compound & space group & case & method & distance from As to Sn (the 2nd to 3rd nearest Sn among the neighbors of As and of its starting site) [Å] & stretching force constant between As and Sn (the 2nd to 3rd nearest Sn among the neighbors of As and of its starting site) [eV/Å²] & distance from As to O (the 4th nearest O among the neighbors of As and of its starting site) [Å] & stretching force constant between As and O (the 4th nearest O among the neighbors of As and of its starting site) [eV/Å²] \\
\hline
rutile SnO2 & P42/mnm & As on O's site, charge +3, As relaxed off the site, like an interstitial beside a vacancy & DFT (PBEsol) & 3.10 & 1.7 & 3.66 & -0.2 \\